With r2SCAN, we obtain for Mg2CdTeSe2 [P21] a CBM effective mass of 0.19 m_0. With HLE16, we obtain for BaCa2S3 [Immm] a CBM effective mass of 0.71 m_0. With r2SCAN, we obtain for SiWO5 [C2/c] a CBM effective mass of 1.05 m_0. With LDA, we obtain for LiTiNO [Pmmn] a CBM effective mass of 0.83 m_0. With r2SCAN, we obtain for CsRbThSrS4 [P2/m] a CBM effective mass of 0.69 m_0. With LDA, we obtain for BaZnBiH [P3m1] a CBM effective mass of 0.05 m_0. Calculations on Mg2ZnSn3O6 [Fmm2] with PBEsol yield a CBM effective mass of 0.30 m_0. Calculations on SrY2O4 [Fd-3m] with PBEsol yield a CBM effective mass of 0.44 m_0.